At the r2SCAN+rVV10 level, CrTeBr (space group P3m1) shows an exfoliation energy of 15.4 meV/Å², an exfoliation energy of 63 meV/atom and a layer step in vacuum level of 0.21 eV.
At the r2SCAN+rVV10 level, InGaSeS (space group P3m1) shows an exfoliation energy of 15.1 meV/Å², an exfoliation energy of 47 meV/atom, an exfoliation energy from a better stacking of 15.6 meV/Å², a layer step in vacuum level of 0.08 eV and a layer thickness between outermost nuclei of 4.99 Å.
At the r2SCAN+rVV10 level, Sb3SeS3 (space group P-1) shows an exfoliation energy of 19.5 meV/Å², an exfoliation energy of 66 meV/atom, a layer states at Fermi level of 0.11 per eV per atom, a layer work function of 4.84 eV and a layer thickness between outermost nuclei of 6.28 Å.
At the r2SCAN+rVV10 level, TiTaTe4 (space group P2/m) shows an exfoliation energy of 22.9 meV/Å², an exfoliation energy of 93 meV/atom, a layer states at Fermi level of 0.51 per eV per atom, a layer work function of 4.65 eV and a layer thickness between outermost nuclei of 3.52 Å.
At the r2SCAN+rVV10 level, Co2Se (space group Cmcm) shows an exfoliation energy of 28.5 meV/Å², an exfoliation energy of 61 meV/atom, a layer states at Fermi level of 0.69 per eV per atom, a layer work function of 5.14 eV and a layer net moment of 3.22 μB per formula unit.
According to r2SCAN+rVV10, SnAsSe3 (space group P63mc) has an exfoliation energy of 21.2 meV/Å², an exfoliation energy of 55 meV/atom, a layer states at Fermi level of 0.46 per eV per atom, a layer step in vacuum level of 0.03 eV and a layer thickness between outermost nuclei of 6.62 Å.
At the r2SCAN+rVV10 level, C8H24Cu5N34 (space group P-1) shows an exfoliation energy of 15.8 meV/Å², an exfoliation energy of 15 meV/atom, a layer ionisation energy of 4.89 eV and a layer electron affinity of 4.05 eV.
At the r2SCAN+rVV10 level, Co2NbTe3 (space group P2_1/m) shows an exfoliation energy of 23.5 meV/Å², an exfoliation energy of 78 meV/atom, a layer states at Fermi level of 0.29 per eV per atom, a layer band overlap of 0.61 eV and a layer work function of 4.51 eV.
According to r2SCAN+rVV10, TiV3Te8 (space group R-3m) has an exfoliation energy of 20.9 meV/Å², an exfoliation energy of 81 meV/atom, an exfoliation energy from a better stacking of 22.0 meV/Å², a layer states at Fermi level of 0.31 per eV per atom and a layer work function of 5.07 eV.
At the r2SCAN+rVV10 level, SnNbF7 (space group P2_1/m) shows an exfoliation energy of 29.7 meV/Å², an exfoliation energy of 81 meV/atom and an exfoliation energy without relaxing the layer of 51.8 meV/Å².
According to r2SCAN+rVV10, GeP (germanium phosphide) (space group P-3m1) has an exfoliation energy of 30.0 meV/Å², an exfoliation energy of 92 meV/atom, an exfoliation energy without relaxing the layer of 38.1 meV/Å² and a layer ionisation energy of 5.55 eV.
According to r2SCAN+rVV10, Ra(AsF6)2 (space group P1) has an exfoliation energy of 9.0 meV/Å², an exfoliation energy of 14 meV/atom, a layer ionisation energy of 11.26 eV and a layer electron affinity of 4.67 eV.
At the r2SCAN+rVV10 level, Sr3AsO (space group Cmcm) shows an exfoliation energy of 68.6 meV/Å², an exfoliation energy of 164 meV/atom, a layer states at Fermi level of 0.72 per eV per atom, a layer work function of 3.55 eV and a layer thickness between outermost nuclei of 8.15 Å.
At the r2SCAN+rVV10 level, MgInF3 (space group C2/m) shows an exfoliation energy of 18.0 meV/Å², an exfoliation energy of 34 meV/atom, a layer ionisation energy of 5.74 eV and a layer electron affinity of 2.38 eV.
At the r2SCAN+U+rVV10 level, Cr2O5 (dichromium pentoxide) (space group Cmcm) shows an exfoliation energy of 7.8 meV/Å², an exfoliation energy of 22 meV/atom, an exfoliation energy without relaxing the layer of 11.8 meV/Å² and an exfoliation energy from a better stacking of 15.1 meV/Å².
According to r2SCAN+rVV10, MgMn2O8 (space group P-3m1) has an exfoliation energy of 20.8 meV/Å², an exfoliation energy of 51 meV/atom, a layer ionisation energy of 8.72 eV, a layer electron affinity of 6.62 eV and a layer thickness between outermost nuclei of 6.57 Å.
At the r2SCAN+rVV10 level, C5H6AgNO3 (space group P2_1/c) shows an exfoliation energy of 22.5 meV/Å², an exfoliation energy of 32 meV/atom, a layer ionisation energy of 4.58 eV and a layer electron affinity of 1.19 eV.
According to r2SCAN+rVV10, MgPuBr4 (space group P2/m) has an exfoliation energy of 12.3 meV/Å², an exfoliation energy of 58 meV/atom, an exfoliation energy from a better stacking of 12.6 meV/Å² and a layer ionisation energy of 3.88 eV.
At the r2SCAN+rVV10 level, Sn2SeS3 (space group Pm) shows an exfoliation energy of 16.2 meV/Å², an exfoliation energy of 64 meV/atom and a layer step in vacuum level of 0.18 eV.
At the r2SCAN+rVV10 level, Pd2S3 (space group Pmmn) shows an exfoliation energy of 15.7 meV/Å², an exfoliation energy of 52 meV/atom, an exfoliation energy from a better stacking of 18.8 meV/Å² and a layer ionisation energy of 5.15 eV.
At the r2SCAN+rVV10 level, GeP2S6 (space group R3) shows an exfoliation energy of 17.3 meV/Å², an exfoliation energy of 58 meV/atom, a layer ionisation energy of 6.47 eV, a layer electron affinity of 5.11 eV and a layer thickness between outermost nuclei of 3.19 Å.
At the r2SCAN+rVV10 level, Sn2Se3S (space group R-3m) shows an exfoliation energy of 15.5 meV/Å², an exfoliation energy of 64 meV/atom and an exfoliation energy from a better stacking of 16.7 meV/Å².
At the r2SCAN+rVV10 level, PdSO3 (space group C2/m) shows an exfoliation energy of 18.1 meV/Å², an exfoliation energy of 40 meV/atom, a layer ionisation energy of 5.99 eV, a layer electron affinity of 5.24 eV and a layer thickness between outermost nuclei of 4.21 Å.
According to r2SCAN+rVV10, CrV3Se8 (space group R-3m) has an exfoliation energy of 21.7 meV/Å², an exfoliation energy of 72 meV/atom, an exfoliation energy from a better stacking of 22.9 meV/Å², a layer states at Fermi level of 0.57 per eV per atom and a layer work function of 5.64 eV.
At the r2SCAN+rVV10 level, C12H8CdN8S2 (space group P-1) shows an exfoliation energy of 20.0 meV/Å², an exfoliation energy of 43 meV/atom, a layer ionisation energy of 5.87 eV and a layer electron affinity of 3.10 eV.
At the r2SCAN+rVV10 level, SnAs (tin arsenide) (space group C2/m) shows an exfoliation energy of 22.3 meV/Å², an exfoliation energy of 91 meV/atom and a layer ionisation energy of 5.37 eV.
At the r2SCAN+U+rVV10 level, TiOI (space group Pmmn) shows an exfoliation energy of 16.5 meV/Å², an exfoliation energy of 39 meV/atom and a layer ionisation energy of 5.61 eV.
According to r2SCAN+rVV10, Zn2InF8 (space group P-1) has an exfoliation energy of 18.1 meV/Å², an exfoliation energy of 53 meV/atom, a layer ionisation energy of 9.71 eV and a layer electron affinity of 9.53 eV.
According to r2SCAN+rVV10, Ti2AsSe2 (space group R-3m) has an exfoliation energy of 24.1 meV/Å², an exfoliation energy of 53 meV/atom, a layer states at Fermi level of 0.49 per eV per atom, a layer work function of 5.32 eV and a layer thickness between outermost nuclei of 6.05 Å.
At the r2SCAN+rVV10 level, C7H6AgNO2 (space group Pna2_1) shows an exfoliation energy of 11.8 meV/Å², an exfoliation energy of 10 meV/atom, a layer ionisation energy of 4.62 eV, a layer electron affinity of 1.87 eV and a layer thickness between outermost nuclei of 11.33 Å.
At the r2SCAN+rVV10 level, MnV2S6 (space group C2/m) shows an exfoliation energy of 20.8 meV/Å², an exfoliation energy of 65 meV/atom, an exfoliation energy from a better stacking of 22.5 meV/Å², a layer states at Fermi level of 0.12 per eV per atom and a layer band overlap of 0.05 eV.
According to r2SCAN+rVV10, Cu2CrTe4 (space group P-42m) has an exfoliation energy of 28.7 meV/Å², an exfoliation energy of 130 meV/atom, a layer states at Fermi level of 0.44 per eV per atom, a layer work function of 4.92 eV and a layer thickness between outermost nuclei of 3.12 Å.